First-principles data

When an O atom (bonded to 3 In and 1 Ga; 3.20 Å from the defect) at an O vacancy holding one H (charge +1; as H on metal; the missing O was bonded to 2 In and 1 Ga; nearest metals In at 1.8 Å, In at 2.2 Å, Ga at 2.8 Å, In at 3.2 Å and In at 3.6 Å) in amorphous phase of In-Ga-Zn-O with 10:1:1 cation stoichiometry is calculated with DFT (r2SCAN) (remark: such values missed their lab check; a learned potential made the glass; the sign means little, as η is near 1), the C_Q (e²qQ/h) of ¹⁷O is 4.36 MHz and the η (EFG) is 0.93.
We ran DFT (r2SCAN) on an O atom (bonded to 1 In and 2 Ga; 2.52 Å from the defect) at an O vacancy holding two H (charge +2; as one H on metal and a hydroxyl; the missing O was bonded to 2 In and 1 Ga; nearest metals Ga at 1.8 Å, In at 2.1 Å, In at 2.5 Å, Ga at 2.9 Å and Zn at 3.1 Å) in amorphous phase of In-Ga-Zn-O with 2:3:1 cation stoichiometry (remark: such values missed their lab check; a learned potential made the glass) and found that its C_Q (e²qQ/h) of ¹⁷O is 6.16 MHz and its η (EFG) is 0.43.
When an O atom (bonded to 4 Zn; 4.00 Å from the defect) at an O vacancy (charge +2; the missing O was bonded to 4 Zn; nearest metals Zn at 1.5 Å, Zn at 1.9 Å, Zn at 2.8 Å, Zn at 2.9 Å and Zn at 3.0 Å) in amorphous In-Zn oxide (In:Zn = 1:3) is calculated with DFT (r2SCAN) (remark: such values missed their lab check; a learned potential made the glass; includes a lasting rearrangement of the glass), the C_Q (e²qQ/h) of ¹⁷O is -2.94 MHz and the η (EFG) is 0.88.
When an O atom (bonded to 3 In and 2 Ga; to 2 In and 2 Ga without the defect; 3.90 Å from the defect) at an O vacancy (charge +2; the missing O was bonded to 1 In and 2 Ga; nearest metals Ga at 2.1 Å, Ga at 2.2 Å, In at 2.9 Å, In at 3.3 Å and Ga at 3.4 Å) in amorphous In-Ga oxide (In:Ga = 1:2) is calculated with DFT (r2SCAN) (remark: such values missed their lab check; a learned potential made the glass), the C_Q (e²qQ/h) of ¹⁷O is 2.04 MHz and the η (EFG) is 0.28.